Simulation summary

hexagonal BaCuP (space group P63/mmc, #194), at the r2SCAN equilibrium geometry / r2SCAN + SOC + Boltzmann transport with a constant mean free path (remark: the same calculation in r2SCAN missed its lab check; the mean Hall coefficient's sign depends on the scattering that is assumed; so anisotropic that a polycrystal's value can lie far from the mean) / ordinary weak-field Hall coefficient at 295 K (negative if electron-like) (field along a): -47.2 ×10⁻¹⁰ m³/C / ordinary weak-field Hall coefficient at 295 K (negative if electron-like) (field along c): 30.4 ×10⁻¹⁰ m³/C / ordinary weak-field Hall coefficient at 295 K (negative if electron-like) (averaged over directions): -21.3 ×10⁻¹⁰ m³/C
monoclinic Al8Mo3 (space group C2/m, #12), single Mo self-diffusion hop by the vacancy mechanism, Mo(4i) → equivalent site, d = 3.33 Å, fractional (Δx, Δy, Δz) = (-0.19, 0, -0.32), cell angle β = 101° / r²SCAN (remark: not checked against measurements) / energy barrier: 3.62 eV
gas-phase reaction AlBr3(NMe3) → AlBr3 + NMe3 / a collision-limit estimate on ωB97M(2)//PBE0-D3(BJ) (remark: not checked against measurements) / log10 of an upper bound on the high-pressure rate constant in s⁻¹ (200 °C): -0.8 / log10 of an upper bound on the high-pressure rate constant in s⁻¹ (300 °C): 2.6 / log10 of an upper bound on the high-pressure rate constant in s⁻¹ (400 °C): 5.1
otherwise H-covered Si(001)-2×1, reaction F* + H* → HF(g) (recombinative desorption) at the two atoms of one dimer (Si-F and Ge-H), 2.36 nm² cell / r2SCAN+rVV10 (remark: not checked against measurements) / reaction energy (to the separated products): 2.87 eV / reaction energy (to the adsorbed products, before desorption): 2.53 eV / desorption energy of the gaseous product: 0.34 eV
bare Ru(0001) surface, reaction Ru(tmm)(CO)3 → Ru(tmm)(CO)3* (between the inhibitors; Ru(tmm)(CO)3 = tricarbonyl(trimethylenemethane)ruthenium) at a full inhibitor layer of ethanol (bound by EtOH → C2H5O* + ½ H2; 5.7 per nm²), less one molecule per cell,, lateral cell area: 1.57 nm² / optB88-vdW//r2SCAN+rVV10 (remark: not checked against measurements; the inhibitors move aside, over an unknown barrier; the top may be a constrained point on the way into the layer) / transition-state energy (relative to the separated reactants): 0.05 eV / activation barrier (from the adsorbed state): 0.58 eV
dissociation of adsorbed Si2H6 into adsorbed SiH3SiH2 and H on O-precovered Mo(110) (8.0 O atoms per nm²), simulation cell of 1.12 nm² in the surface plane / harmonic transition-state theory on optB88-vdW//rev-vdW-DF2 (remark: the same calculation in rev-vdW-DF2 missed its lab check on clean surfaces' barriers; the layer rearranges into a higher form than its reference, and a lower one may exist) / log10 of the reaction probability per collision from the gas (300 °C, if the layer doesn't block it): 0.0
4H-SiC (P63mc) with N on 0.781% of the C sites (3.8×10²⁰ cm⁻³), periodic array of neutral dopants, site beside 4 Si (hexagonal), at the undoped r2SCAN lattice, site symmetry 3m, no spin-orbit coupling / TASK on r2SCAN geometries (remark: not checked against measurements; another form is close in energy, and other methods may prefer it) / band velocity relative to the undoped band's (corrected for the array's band folding, at the Fermi surface): 0.96 / spectral weight kept by the unfolded band (at the Fermi surface): 91 % / share of the band on N (at the Fermi surface): 1.0 % / share of the band on the replaced atom before doping (at the Fermi surface): 0.2 %
OH-terminated α-cristobalite SiO2(101) bearing 4.9 single Si–OH groups per square nanometer, O atom (in C8H21HfN2O; bonded to H and Hf; accepting an H bond from O) of the adsorbed product of the step O-Hf(NEt2)3* + H2O → O-Hf(NEt2)2(OH)* + HNEt2 (earlier: Hf(NEt2)4 binds at O-H and loses NEt2 as HNEt2), adsorption density 0.61 nm⁻² / HSE06 ΔSCF on r2SCAN+rVV10 geometries (remark: its lab check passed, but had no case like this; the product may have lower forms) / core-level O 1s binding energy (from the vacuum level of the adsorbate-free surface, calibrated to one measured line): 537.04 eV / core-level O 1s binding-energy shift (relative to the substrate's own line): -0.91 eV
bare CoSi2(111) slab whose topmost trilayer is Si–Co–Si, Si atom (bonded to 2 H and 2 N) of intact adsorbed SiH2(NHtBu)2, adsorption density 0.91 nm⁻² / r2SCAN+rVV10 (remark: at best metastable, as a reacted form is lower) / bond length Si-H: 1.48 Å / shortest bond length Si-N: 1.70 Å / longest bond length Si-N: 1.83 Å / height above the adsorbate-free surface's top heavy atom: 2.8 Å
4H-SiC, C-B pair (C_i–B_Si), 4H polytype, charge 0, spin 1/2, on the hexagonal site of Si, about Cs symmetry, nucleus: Si with 4 C at 1.86 to 1.89 Å, 2.65 Å from the atom with the most spin, mean of 2 alike / DD-PBE0 on HSE06 geometries / net spin on the atom (in its Voronoi cell): 0.032 electrons
one Na atom on free-standing monolayer 1H-MoS2 with O substituting both S atoms of one column / rev-vdW-DF2 on r2SCAN+rVV10 geometries (remark: the same calculation in r2SCAN+rVV10 missed its lab check) / binding energy (at its deepest site, against the free atom, positive if bound): 1.60 eV / energy relative to the free atom (at the transition state for passing through): 5.52 eV / energy relative to an adatom on the pristine sheet (at its deepest site): -0.41 eV / energy relative to an adatom on the pristine sheet (at the transition state for passing through): 6.70 eV
V_O near the a-SiO2/a-InGaZnO4 interface, 0.7 Å into the amorphous InGaZnO4 from interface 2, total charge +2, reaction: H in the O vacancy + H on a nearby anion → the vacancy + H2 / r2SCAN + transition-state theory with a kT/h prefactor (remark: one path at one site in one model; may include a change elsewhere in the stack; not checked against measurements) / log10 of the zero-point-corrected forward rate per second (at 125 °C): -5.6 / log10 of the zero-point-corrected forward rate per second (at 400 °C): 2.2 / log10 of the zero-point-corrected reverse rate per second (at 125 °C): 6.2 / log10 of the zero-point-corrected reverse rate per second (at 400 °C): 9.2